formula; functional; remark; result
melt-quenched amorphous Si₀.₈₅B₀.₁₅O₀.₇₇N₀.₇₇; r2SCAN+rVV10; a learned potential made the glass; "mass density (ρ) 2.646 g/cm3; Young's modulus of elasticity 153 GPa; mean coordination of the cations 3.85; mean bond distance 1.661 angstrom; ΔE_form -1.86 eV atom⁻¹"
amorphous Ge25Sb24S51; a learned potential; -; "mass density (ρ) 3.862 g/cm3; atom density 36.50 atoms/nm³; average coordination 2.776"
amorphous Nb73Ge27 oxide; r2SCAN+rVV10; a learned potential made the glass; "mass density (ρ) 3.904 g/cm3; Young's modulus of elasticity 55.0 GPa; mean coordination of the cations 5.11; mean bond distance 1.901 angstrom; ΔE_form -2.55 eV atom⁻¹"
melt-quenched amorphous 58.5SiO₂-17La₂O₃-24.6TiO₂ (mol%); r2SCAN+rVV10; a learned potential made the glass; "mass density (ρ) 3.996 g/cm3; Young's modulus of elasticity 81.5 GPa; mean coordination of the cations 5.24; mean bond distance 2.055 angstrom; ΔE_form -3.30 eV atom⁻¹"
melt-quenched amorphous 52.6PbO-21.1BaO-5.3Bi₂O₃-21.1TeO₂ (mol%); r2SCAN+rVV10; a learned potential made the glass; "mass density (ρ) 7.045 g/cm3; Young's modulus of elasticity 31.0 GPa; mean coordination of the cations 4.45; mean bond distance 2.366 angstrom; ΔE_form -1.56 eV atom⁻¹"
melt-quenched amorphous 89.5HfO₂-10.5Lu₂O₃ (mol%); r2SCAN+rVV10; a learned potential made the glass; "mass density (ρ) 9.373 g/cm3; Young's modulus of elasticity 144 GPa; mean coordination of the cations 6.33; mean bond distance 2.129 angstrom; ΔE_form -3.74 eV atom⁻¹"
melt-quenched amorphous Ge₃₆Ga₉As₆Se₄₉; r2SCAN+rVV10; a learned potential made the glass; "mass density (ρ) 4.776 g/cm3; Young's modulus of elasticity 32.0 GPa; mean coordination number ⟨r⟩ 3.01; mean bond distance 2.467 angstrom; ΔE_form -0.207 eV atom⁻¹"
melt-quenched amorphous 39.9Ta₂O₅-39.2TiO₂-21WO₃ (mol%); r2SCAN+rVV10; a learned potential made the glass; "mass density (ρ) 6.386 g/cm3; Young's modulus of elasticity 82.4 GPa; mean coordination of the cations 5.53; mean bond distance 1.928 angstrom; ΔE_form -2.94 eV atom⁻¹"
melt-quenched amorphous As₃₁S₄₃Se₂₆; r2SCAN+rVV10; a learned potential made the glass; "mass density (ρ) 3.483 g/cm3; Young's modulus of elasticity 14.4 GPa; mean coordination number ⟨r⟩ 2.30; mean bond distance 2.303 angstrom; ΔE_form -0.0192 eV atom⁻¹"
amorphous Fe76Co14B5P5; DFT (r2SCAN); a learned potential made the glass; "mass density (ρ) 7.565 g/cm3; mean coordination number ⟨r⟩ 12.5; mean bond distance 2.549 angstrom; ΔE_form 0.0379 eV atom⁻¹"
melt-quenched amorphous As₃₃Te₃₉Se₂₈; r2SCAN+rVV10; a learned potential made the glass; "mass density (ρ) 5.070 g/cm3; Young's modulus of elasticity 17.7 GPa; mean coordination number ⟨r⟩ 2.37; mean bond distance 2.575 angstrom; ΔE_form 0.0540 eV atom⁻¹"
melt-quenched amorphous Mo₆₀B₄₀; DFT (r2SCAN); a learned potential made the glass; "mass density (ρ) 8.608 g/cm3; mean coordination number ⟨r⟩ 11.7; mean bond distance 2.559 angstrom; ΔE_form -0.0905 eV atom⁻¹"
melt-quenched amorphous 41.8B₂O₃-58.2SiO₂ (mol%); r2SCAN+rVV10; a learned potential made the glass; "mass density (ρ) 1.997 g/cm3; Young's modulus of elasticity 31.4 GPa; mean coordination of the cations 3.40; mean bond distance 1.487 angstrom; ΔE_form -2.71 eV atom⁻¹"
melt-quenched amorphous Sb₅₀Ga₁₃Si₇S₃₀; r2SCAN+rVV10; a learned potential made the glass; "mass density (ρ) 4.779 g/cm3; Young's modulus of elasticity 33.0 GPa; mean coordination number ⟨r⟩ 3.12; mean bond distance 2.604 angstrom; ΔE_form -0.230 eV atom⁻¹"
melt-quenched amorphous Sb₄₀Se₄₅Te₁₀S₅; r2SCAN+rVV10; a learned potential made the glass; "mass density (ρ) 5.227 g/cm3; Young's modulus of elasticity 19.8 GPa; mean coordination number ⟨r⟩ 2.61; mean bond distance 2.677 angstrom; ΔE_form -0.166 eV atom⁻¹"
melt-quenched amorphous Ge₂₅Si₂₀Ga₁₅S₄₀; a learned potential; -; "mass density (ρ) 3.268 g/cm3; atom density 41.83 atoms/nm³; average coordination 3.285"
amorphous Si54Al26La20 oxynitride with 54% N; r2SCAN+rVV10; a learned potential made the glass; "mass density (ρ) 3.887 g/cm3; Young's modulus of elasticity 144 GPa; mean coordination of the cations 4.70; mean bond distance 2.009 angstrom; ΔE_form -2.15 eV atom⁻¹"
melt-quenched amorphous As₅₀Se₂₅Te₂₅; r2SCAN+rVV10; a learned potential made the glass; "mass density (ρ) 4.876 g/cm3; Young's modulus of elasticity 18.0 GPa; mean coordination number ⟨r⟩ 2.52; mean bond distance 2.532 angstrom; ΔE_form 0.0572 eV atom⁻¹"
melt-quenched amorphous Al₀.₇Si₀.₃O₀.₇₄₁N₀.₆₀₆; r2SCAN+rVV10; a learned potential made the glass; "mass density (ρ) 3.052 g/cm3; Young's modulus of elasticity 190 GPa; mean coordination of the cations 4.25; mean bond distance 1.807 angstrom; ΔE_form -2.23 eV atom⁻¹"
amorphous W61Mo24Ti10Zr5; DFT (r2SCAN); a learned potential made the glass; "mass density (ρ) 14.37 g/cm3; mean coordination number ⟨r⟩ 12.8; mean bond distance 2.908 angstrom; ΔE_form 0.316 eV atom⁻¹"
a-Fe₇₅Co₁₅P₁₀; DFT (r2SCAN); a learned potential made the glass; "mass density (ρ) 7.555 g/cm3; mean coordination number ⟨r⟩ 12.6; mean bond distance 2.568 angstrom; ΔE_form -0.0177 eV atom⁻¹"
melt-quenched amorphous Si₀.₈Ca₀.₁₅Al₀.₀₅O₀.₃₇₆N₀.₉₆₆; r2SCAN+rVV10; a learned potential made the glass; "mass density (ρ) 2.953 g/cm3; Young's modulus of elasticity 173 GPa; mean coordination of the cations 4.40; mean bond distance 1.908 angstrom; ΔE_form -1.67 eV atom⁻¹"
melt-quenched amorphous As₂₀Ge₁₇Se₆₃; r2SCAN+rVV10; a learned potential made the glass; "mass density (ρ) 4.242 g/cm3; Young's modulus of elasticity 15.0 GPa; mean coordination number ⟨r⟩ 2.54; mean bond distance 2.404 angstrom; ΔE_form -0.121 eV atom⁻¹"
melt-quenched amorphous Ga₁₇Se₈₃; r2SCAN+rVV10; a learned potential made the glass; "mass density (ρ) 4.444 g/cm3; Young's modulus of elasticity 18.0 GPa; mean coordination number ⟨r⟩ 2.48; mean bond distance 2.397 angstrom; ΔE_form -0.187 eV atom⁻¹"
amorphous Fe68P22Y10; DFT (r2SCAN); a learned potential made the glass; "mass density (ρ) 6.430 g/cm3; mean coordination number ⟨r⟩ 11.6; mean bond distance 2.657 angstrom; ΔE_form -0.285 eV atom⁻¹"
melt-quenched amorphous Si₀.₉₂B₀.₀₈O₁.₄₇₄N₀.₃₂₄; r2SCAN+rVV10; a learned potential made the glass; "mass density (ρ) 2.358 g/cm3; Young's modulus of elasticity 82.6 GPa; mean coordination of the cations 3.89; mean bond distance 1.632 angstrom; ΔE_form -2.51 eV atom⁻¹"
melt-quenched amorphous 55.5SiO₂-15.6Al₂O₃-28.9CaO (mol%); r2SCAN+rVV10; a learned potential made the glass; "mass density (ρ) 2.638 g/cm3; Young's modulus of elasticity 74.5 GPa; mean coordination of the cations 4.55; mean bond distance 1.928 angstrom; ΔE_form -3.16 eV atom⁻¹"
amorphous Ta37Al35La28 oxide; a learned potential; -; "mass density (ρ) 6.122 g/cm3; atom density 72.87 atoms/nm³; average cation CN 5.825"
a-Fe₅₅Co₃₄B₁₁; DFT (r2SCAN); a learned potential made the glass; "mass density (ρ) 7.872 g/cm3; mean coordination number ⟨r⟩ 12.4; mean bond distance 2.502 angstrom; ΔE_form 0.0421 eV atom⁻¹"
melt-quenched amorphous 50ZnO-30GeO₂-20SiO₂ (mol%); r2SCAN+rVV10; a learned potential made the glass; "mass density (ρ) 4.349 g/cm3; Young's modulus of elasticity 75.8 GPa; mean coordination of the cations 4.23; mean bond distance 1.859 angstrom; ΔE_form -1.96 eV atom⁻¹"
melt-quenched amorphous Zr₅₀N₄₀W₁₀; DFT (r2SCAN); a learned potential made the glass; "mass density (ρ) 7.653 g/cm3; ΔE_form -1.14 eV atom⁻¹"
melt-quenched amorphous 73.4SiO₂-20.3B₂O₃-6.3P₂O₅ (mol%); r2SCAN+rVV10; a learned potential made the glass; "mass density (ρ) 2.149 g/cm3; Young's modulus of elasticity 50.7 GPa; mean coordination of the cations 3.69; mean bond distance 1.545 angstrom; ΔE_form -2.76 eV atom⁻¹"